## amorphous InGaZnO4 quenched at 270 K/ps, In atom (with a share of the trapped electrons; neighbours O at 2.12, 2.13, 2.14 and 2.18 Å; nearest metal In at 3.08 Å; 1.67 Å from the defect) at an O vacancy (charge 0; the missing O was bonded to 2 In and 1 Ga; nearest metals In at 1.7 Å, In at 1.8 Å, Ga at 2.4 Å, Ga at 3.5 Å and In at 3.7 Å)
LAK on r2SCAN geometries results
remark: such values missed their lab check, which had only other elements; a learned potential made the glass; includes a lasting rearrangement of the glass
QCC C_Q for In-115: 135 MHz
ηQ: 0.33

## amorphous In-Ga-Zn-O (In:Ga:Zn = 2:1:1), In atom (bonded to 5 O; 3.60 Å from the defect) at an O vacancy holding two H (charge +2; as one H on metal and a hydroxyl; the missing O was bonded to 4 In; nearest metals In at 2.0 Å, In at 2.3 Å, In at 2.4 Å, In at 2.7 Å and In at 3.6 Å)
LAK on r2SCAN geometries results
remark: such values missed their lab check, which had only other elements; a learned potential made the glass
QCC C_Q for In-115: 174 MHz

## amorphous In-Ga-Zn oxide (In:Ga:Zn = 4:2:3), In atom (with a share of the trapped electrons; neighbours O at 2.17, 2.20, 2.26 and 2.28 Å; nearest metal In at 3.18 Å; 5.02 Å from the defect) at interstitial H (charge -1; as a hydroxyl; nearest metals Zn at 2.5 Å, In at 2.7 Å, In at 2.7 Å, In at 2.9 Å and Ga at 3.1 Å)
r2SCAN results
remark: such values missed their lab check, which had only other elements; a learned potential made the glass; it may ionize in a larger cell; metals trap two of the electrons, and in HSE06 such forms are almost never as stable as charge +1
QCC C_Q for In-115: 217 MHz
ηQ: 0.23

## amorphous-phase In2O3, In atom (bonded to 5 O and 1 H; to 6 O without the defect; 2.25 Å from the defect) at an O vacancy holding two H (charge +2; as one H on metal and a hydroxyl; the missing O was bonded to 4 In; nearest metals In at 2.0 Å, In at 2.3 Å, In at 2.4 Å, In at 3.0 Å and In at 3.7 Å)
LAK on r2SCAN geometries results
remark: such values missed their lab check, which had only other elements; a learned potential made the glass; the sign means little, as η is near 1
QCC C_Q for In-115: -256 MHz

## amorphous In-Ga-Zn-O (In:Ga:Zn = 10:1:1), In atom (bonded to 5 O at 2.00 to 2.24 Å), pristine, quenched model 1
r2SCAN results
remark: such values missed their lab check, which had only other elements; a learned potential made the glass
QCC C_Q for In-115: 205 MHz
ηQ: 0.64

## amorphous In-Ga-Zn-O (In:Ga:Zn = 3:1:2), In atom (bonded to 5 O; 3.77 Å from the defect) at an O vacancy (charge 0; the missing O was bonded to 2 In and 1 Ga; nearest metals In at 1.7 Å, In at 2.3 Å, Ga at 2.4 Å, Ga at 3.1 Å and Zn at 3.5 Å)
HSE06 on r2SCAN geometries results
remark: such values missed their lab check, which had only other elements; a learned potential made the glass; it may ionize in a larger cell
QCC C_Q for In-115: -340 MHz

## amorphous In-Ga-Zn oxide (In:Ga:Zn = 5:1:3), In atom (bonded to 5 O; to 6 O without the defect; 2.49 Å from the defect) at an O vacancy holding one H (charge +1; as H on metal; the missing O was bonded to 3 In and 1 Zn; nearest metals In at 1.9 Å, In at 2.5 Å, In at 2.5 Å, Zn at 2.6 Å and In at 3.3 Å)
r2SCAN results
remark: such values missed their lab check, which had only other elements; a learned potential made the glass; includes a lasting rearrangement of the glass
QCC C_Q for In-115: 227 MHz
ηQ: 0.63

## amorphous oxide of In and Ga in the atomic ratio 3:1, In atom (bonded to 6 O; 3.02 Å from the defect) at interstitial H (charge -1; as H on metal; nearest metals Ga at 1.5 Å, Ga at 3.0 Å, In at 3.0 Å, Ga at 3.1 Å and Ga at 3.2 Å)
HSE06 on r2SCAN geometries results
remark: such values missed their lab check, which had only other elements; a learned potential made the glass; usually not the lowest form at this charge
QCC C_Q for In-115: -224 MHz